Task: estimate the PBEsol result for tetragonal Mg₆In₂N (P4/mmm).
Answer: density of states within about 0.4 eV of the Fermi level 0.322 states/eV per atom

Q: What does PBEsol give for orthorhombic Ti₆Ir₅ (Cmmm)?
A: The density of states within about 0.4 eV of the Fermi level is 0.856 states/eV per atom.

Task: estimate the HSE06 result for Zr2Fe3Ge (P63/mmc) (remark: doubtful: the cells may be in different spin or electronic states, so their differences needn't come from the stated change).
Answer: density of states within about 0.4 eV of the Fermi level 0.510 states/eV per atom, spin polarisation near the Fermi level -28.04 % and largest spin moment on one atom 3.014 μB

Task: estimate the r2SCAN result for In substituting for Pd in L12 FePd3 (Pm-3m) (1 in 24).
Answer: density of states within about 0.4 eV of the Fermi level 0.737 states/eV per atom, spin polarisation near the Fermi level -54.47 %, net spin moment of the cell 34.61 μB and largest spin moment on one atom 3.605 μB

Q: What does PBEsol give for cubic Sr₃AlO (Pm3̄m)?
A: The density of states within about 0.4 eV of the Fermi level is 0.704 states/eV per atom, the shear modulus (Hill average) is 22.08 GPa, the Young's modulus (Hill average) is 56.56 GPa, the elastic constant C11 is 59.12 GPa, the elastic constant C12 is 34.94 GPa and the elastic constant C44 is 33.03 GPa.

Task: estimate the r²SCAN+SOC result for the point defect P_N (site 4 of 6) in trigonal TiTa₃W₂N₆ (P3m1) (x_P = 5.56%).
Answer: density of states within about 0.4 eV of the Fermi level 0.300 states/eV per atom, net spin moment of the cell 1.717 μB, largest spin moment on one atom 0.407 μB and largest orbital moment on one atom, in size 0.013 μB

Q: What does r2SCAN give for a neutral Zr vacancy in La3ZrO (Pm-3m) (40-atom cell)?
A: The density of states within about 0.4 eV of the Fermi level is 0.964 states/eV per atom.

Task: estimate the SG4 result for monoclinic Ta₂WMo₈ (C2/m).
Answer: density of states within about 0.4 eV of the Fermi level 0.513 states/eV per atom

Task: estimate the HSE06 result for a neutral La interstitial in LaTiO3 (P-1) (30-atom cell).
Answer: density of states within about 0.4 eV of the Fermi level 0.162 states/eV per atom

Q: What does PBEsol give for tetragonal Nb₄CrSi₃ (I4/mcm)?
A: The density of states within about 0.4 eV of the Fermi level is 0.652 states/eV per atom.

Task: estimate the PBEsol result for Ga substituting for In (6-fold site) in CaMnIn4Se8 (R3m) (1 in 8) (remark: doubtful).
Answer: density of states within about 0.4 eV of the Fermi level 0.183 states/eV per atom, net spin moment of the cell 9.464 μB and largest spin moment on one atom 4.147 μB

Task: estimate the r2SCAN result for monoclinic CuAu₃In₅Sn₃ (Cm).
Answer: density of states within about 0.4 eV of the Fermi level 0.318 states/eV per atom and energy of mixing from Au4In5Sn3 and Cu4In5Sn3 in the I-42m structure 3.929 meV/atom

Q: What does r2SCAN give for the point defect Fe_Mn in tetragonal SrMnNiAs₂ (I4̄m2) (1 in every 5 substituted)?
A: The density of states within about 0.4 eV of the Fermi level is 0.484 states/eV per atom, the spin polarisation near the Fermi level is 46.62 %, the net spin moment of the cell is 16.01 μB and the largest spin moment on one atom is 3.718 μB.

Task: estimate the LDA result for tetragonal Mg₉In₂Sn (P4/mmm).
Answer: density of states within about 0.4 eV of the Fermi level 0.370 states/eV per atom

Q: What does r2SCAN give for monoclinic WMo₅C₃ (Cm)?
A: The density of states within about 0.4 eV of the Fermi level is 0.506 states/eV per atom.

Q: What does BEEF-vdW give for hexagonal Zr₄GaC₂P (P6̄m2)?
A: The density of states within about 0.4 eV of the Fermi level is 0.428 states/eV per atom.